Simulation summary

A surface Mo atom (bonded to 10 Mo, and to C of the adsorbate; 0.1 Å above the adsorbate-free surface's top heavy atom) beside the adsorbed product of the step OMe* → H2C=O* + H* (earlier: OMe is adsorbed alone) on clean (110) surface of molybdenum (at a coverage of 0.89/nm²) was studied in PBEsol ΔSCF on r2SCAN+rVV10 geometries (remark: the product may have lower forms), where its core-level Mo 3d5/2 binding energy (from the Fermi level, calibrated to one measured line) equals 227.77 eV and its core-level Mo 3d5/2 binding-energy shift (relative to the substrate's own line) equals -0.13 eV.